{"formula": "ordered Hf0.5Ti0.5NbCoSi2", "sg": "Cm, no. 8", "xc": "PET-OMat-S (machine-learned potential)", "atomic volume [Å³/atom]": 14.5}
{"formula": "Sr2ScSbO6", "sg": "P21/c", "case": "(010) surface, 8.5 Å film", "xc": "r²SCAN", "CBM depth below vacuum [eV]": 3.56}